First-principles data

Calculations on Cu2Se2SiSrTe2 (C2) with HSE06 yield a ρ_calc of 5.180 g/cc, a mean nearest-neighbour distance of 2.512 Å, an a of 9.398 Å, a lattice parameter b of 8.790 Å, a lattice constant c of 6.450 Å and a lattice parameter β (conventional cell) of 127.9 degrees.
Calculations on GeHfO8Si2 (Cmm2) with r2SCAN yield a ρ_calc of 6.463 g/cc, a mean nearest-neighbour distance of 1.816 Å, an a of 6.114 Å, a lattice parameter b of 6.326 Å, a lattice constant c of 5.784 Å and an avg. NN distance at the Si site (6 neighbors) of 1.814 Å.
With r2SCAN, we obtain for AgNbRu (P63/mmc) a ρ_calc of 10.32 g/cc, a mean nearest-neighbour distance of 2.655 Å, an a of 4.526 Å, a lattice constant c of 5.476 Å and an avg. NN distance at the Ru site (11 neighbors) of 2.819 Å.
With HSE06, we obtain for cubic calcium titanate (Pm-3m) a ρ_calc of 3.978 g/cc, a mean nearest-neighbour distance of 2.080 Å, an a of 3.843 Å and an avg. NN distance at the Ti site (6 neighbors) of 1.921 Å. Experimentally, it has a = 3.81 Å (perovskite (E2_1), indexed as cubic perovskite type). Experimentally, CaTiO3 (Pnma) has a density of 4 g/cm³.
With PBEsol, we obtain for W2Pt3 (I4/mmm) a ρ_calc of 20.96 g/cc, a mean nearest-neighbour distance of 2.718 Å, an a of 2.736 Å, a lattice constant c of 20.17 Å and an avg. NN distance at the W site (12 neighbors) of 2.756 Å.
Calculations on Ga3Hf2Zr (Cmmm) with r2SCAN yield a ρ_calc of 9.966 g/cc, a mean nearest-neighbour distance of 2.919 Å, an a of 4.246 Å, a lattice parameter b of 12.77 Å, a lattice constant c of 4.040 Å and an avg. NN distance at the Ga site (12 neighbors) of 2.957 Å.
With r2SCAN, we obtain for AuCuInZr (F-43m) a ρ_calc of 10.77 g/cc, a mean nearest-neighbour distance of 2.859 Å, an a of 6.603 Å and an avg. NN distance at the Au site (8 neighbors) of 2.859 Å.
Calculations on AlV (Cmcm) with r2SCAN yield a ρ_calc of 4.557 g/cc, a mean nearest-neighbour distance of 2.550 Å, an a of 2.667 Å, a lattice parameter b of 10.12 Å, a lattice constant c of 4.209 Å and a minimum nearest-neighbour distance for V of 2.553 Å.
Calculations on baddeleyite titanium dioxide with r2SCAN yield a ρ_calc of 4.570 g/cc, a mean nearest-neighbour distance of 1.906 Å, an a of 4.804 Å, a lattice parameter b of 4.867 Å, a lattice constant c of 5.040 Å and a lattice parameter β (conventional cell) of 99.88 degrees. Measurements on it find a density of 4.72 g/cm³ (akaogiite).
Calculations on AsBaISr (R3m) with HSE06 yield a ρ_calc of 4.519 g/cc, a mean nearest-neighbour distance of 3.265 Å, an a of 4.725 Å, a lattice constant c of 24.33 Å and an avg. NN distance at the As site (6 neighbors) of 3.174 Å.
With r2SCAN, we obtain for β-mercury sulfide (F-43m) ((001)-plane biaxial strain: +1%) a ρ_calc of 7.388 g/cc, a mean nearest-neighbour distance of 2.571 Å, a shortest Hg–neighbor distance in the first coordination shell of 2.571 Å, a maximum distance from Hg to its first-shell neighbors of 2.571 Å and an ε⊥ (normal to the (001) plane) of -1.596 %. As measured, unstrained HgS (β (black), F-43m) has a density of 7.73 g/cm³ (powder).
Calculations on ordered V2Si0.25Ge0.75 (P422) with r2SCAN yield a ρ_calc of 6.589 g/cc, a mean nearest-neighbour distance of 2.422 Å, an a of 5.732 Å, a lattice constant c of 5.013 Å and an avg. NN distance at the V site (5 neighbors) of 2.496 Å.
Calculations on Ba4CuO6Zn (C2/m) with r2SCAN yield a ρ_calc of 6.172 g/cc, an a of 5.646 Å, a lattice parameter b of 13.16 Å, a lattice constant c of 5.644 Å, a lattice parameter β (conventional cell) of 96.81 degrees and an avg. NN distance at the Zn site (4 neighbors) of 2.064 Å.
Calculations on Ba2Ga (I4/mmm) with PBEsol yield a ρ_calc of 4.742 g/cc, a mean nearest-neighbour distance of 3.412 Å, an a of 4.084 Å, a lattice constant c of 14.46 Å and an avg. NN distance at the Ga site (8 neighbors) of 3.412 Å.
With r2SCAN, we obtain for Al3Bi2GaP2 (R3m) a ρ_calc of 5.050 g/cc, a mean nearest-neighbour distance of 2.491 Å, an a of 4.176 Å, a lattice constant c of 41.19 Å and an avg. NN distance at the Bi site (4 neighbors) of 2.669 Å.
Calculations on Al3Cu (Pm-3m) with r2SCAN yield a ρ_calc of 4.086 g/cc, a mean nearest-neighbour distance of 2.748 Å, an a of 3.887 Å and an avg. NN distance at the Cu site (12 neighbors) of 2.748 Å.